Simulation summary

- LuNaS2 in R-3m, rhombohedral: r2SCAN meta-GGA energy of formation -2.11 eV per atom
- BaCa(CO3)2 in P321: r2SCAN meta-GGA energy of formation -2.44 eV per atom